Compound & Case & Theory & Ground-state spin multiplicity (2S + 1) \\
\hline
gaseous Mo(CO)(CNMe)⁻ & anion of: carbonyl(methyl isocyanide)molybdenum & ωB97M-V//ωB97X-D3(BJ) & 2 \\